Crystal  Case  Functional  Remark  Number of gauche bonds in the tails [per cell]  Mean number of bonds to the surface [per molecule]  Mean bond length from the molecule's N to the surface's Sn [Å]
bare rutile SnO2(110)  ordered monolayer of the amine C4H11N (R-NH2 → RNH2*, R = butyl), 3.11 molecules per nm², 2 per cell  rev-vdW-DF2  sensitive to the slab's thickness  0  1  2.29